First-principles data

Crystal, Symmetry, Method, Remark, Result
Co2NiCu, "R-3m, #166", r2SCAN, -, CIE 1976 lightness 84; a* 1; colour coordinate b* 3; CIELAB chroma 3
Ca8Ag2Sn, C2/m, r2SCAN, elastically unstable, 11 component of the elastic stiffness tensor in Voigt notation 51.1 GPa; 12 component of the elastic stiffness tensor in Voigt notation 19.4 GPa; 13 component of the elastic stiffness tensor in Voigt notation 14.6 GPa; 22 component of the elastic stiffness tensor in Voigt notation 51.6 GPa; 23 component of the elastic stiffness tensor in Voigt notation 16.0 GPa; 33 component of the elastic stiffness tensor in Voigt notation 40.0 GPa
HfNiIrPt, Pmmm, r2SCAN, -, bulk elastic modulus 244 GPa
VP, "Pnma, #62", r2SCAN, -, EFG Vzz (V) 3.33 ×10²¹ V/m²; vanadium electric field gradient (EFG) asymmetry parameter 0.24; V quadrupolar coupling constant CQ (absolute value) 4.18 MHz; highest nuclear quadrupole resonance frequency of vanadium 0.891 MHz; EFG Vzz (P) -4.42 ×10²¹ V/m²; phosphorus electric field gradient (EFG) asymmetry parameter 0.23